DFT results

Formula, Symmetry, Case, Method, Remark, Result, measured
SiTe2, Ibam, -1.5% biaxial strain in the (001) plane, vdW-DF-cx, -, elastic strain energy 1.852 meV atom⁻¹; mean in-plane stress σ∥ (positive = tensile) -0.634 GPa, -
ordered Ca2AsBr0.5I0.5, R-3m, -, GGA-PBEsol, -, conduction-band effective mass 0.42 mₑ, -
CdPbAs2, P-4m2, -, HSEsol, -, theoretical energy gap 0.00 eV, -
Al4Ge2Y3, P-62m, -, AM05, -, mean atomic volume 19.8 Å³ per atom, -
Mo2S5TeW, P3m1, +1% biaxial strain in the (0001) plane, SevenNet-l3i5+D3(BJ) (machine-learned potential), -, elastic strain energy 2.515 meV atom⁻¹; mean in-plane stress σ∥ (positive = tensile) 2.171 GPa, -
ordered Cd0.25Hg0.25Zn0.5Se, P3m1, -, r²SCAN, -, ΔEf -0.64 eV per atom, -
Cl2Ge2La2OS3, Pm, -, HSE, -, mean atomic volume 29.2 Å³ per atom, -
GaAl5N6, P31m, -, LDA, -, conduction-band effective mass 0.31 mₑ, -
Mg5S2Se2Te2Zn, P1, -, GGA-PBEsol, -, mean high-frequency relative permittivity 5.346; long-wavelength refractive index n∞ averaged over polarisation directions 2.312, -
C2GaKO6, R-3, -, GGA-PBEsol, -, static dielectric constant 7.2, -
Hf2V3Pt, R-3m, -, OFR2, -, density of electronic states g(E) within roughly 0.2 eV on either side of the Fermi level 0.804 states/eV per atom, -
Ba2Li2S5Zr, C2/m, -, PET-MAD-S 1.6 (machine-learned potential), -, lowest zone-centre optic mode frequency (negative when imaginary) 35.54 cm^-1, -
ordered Ba0.25Sr0.25Ca0.5O, Cmmm, -, MACE-MPA-0 (machine-learned potential), -, ΔEf -2.79 eV per atom, -
CHfNbSn, P-6m2, on the lattice of VNbCSn, HSE, -, density of electronic states g(E) within roughly 0.2 eV on either side of the Fermi level 0.454 states/eV per atom, -
AlMgSeTe3Tl, P1, -, r²SCAN, without LO-TO splitting, highest Γ-point phonon frequency 338 cm^-1, -
Pt3Ru5, Amm2, -, r²SCAN, -, density of electronic states g(E) within roughly 0.2 eV on either side of the Fermi level 1.263 states/eV per atom, -
ScHBrI, P63mc, -, PET-MAD-S 1.6+D3(BJ) (machine-learned potential), -, ΔEf -1.52 eV per atom, -
HfSe2, R-3m, -, r2SCAN+D3(BJ), -, mean atomic volume 25.7 Å³ per atom, -
Fe2As, P4/nmm, -, HSE, -, density of electronic states g(E) within roughly 0.4 eV on either side of the Fermi level 0.397 states/eV per atom; spin polarisation in the vicinity of the Fermi level -37.60 %; largest atomic spin magnetic moment 3.203 μ_B, "ordered moment 2.05 μB (Cu2Sb type, for Fe, M(II) site)"
Ag3Mg2Sc2Zn, P-4m2, -, PET-OMat-S (machine-learned potential), -, second-order elastic constant C44 44.16 GPa; νH 0.326; longitudinal sound velocity vl (polycrystalline) 4.327 km/s; aggregate shear-wave velocity VS 2.200 km/s; Debye temperature (elastic) 275.2 K, -
Ca3AuN, Pm-3m, "+2.4% uniaxial strain along [001], other dimensions held", r²SCAN, without LO-TO splitting, highest Γ-point phonon frequency 336 cm^-1, -
BeCa3N2O, P4/mmm, on the lattice of Sr3BeN2O, GGA-PBEsol, -, theoretical energy gap 0.82 eV, -
LiHgI3, C2/m, -, GGA-PBEsol, -, mean high-frequency relative permittivity 5.711; long-wavelength refractive index n∞ averaged over polarisation directions 2.390, -
CoNiO2, R-3m, -, RPA@PBEsol, doubtful: it includes the strain energy of another functional's geometry, ΔEf -0.88 eV per atom, -